Calculated properties

Calculations on a neutral nickel-on-vanadium antisite (Ni(V)) in tetragonal NiVLaP₂ (I-4m2) (25-atom cell) with r²SCAN yield a density of states within about 0.4 eV of the Fermi level of 0.541 states/eV per atom, a spin polarisation near the Fermi level of 19.12 %, a net spin moment of the cell of 5.074 μB and a largest spin moment on one atom of 1.229 μB.

Calculations on the (001) surface of SrMgGe3 (Cmcm) (8.1 Å film) with MGGAC yield a work function of 4.2 eV.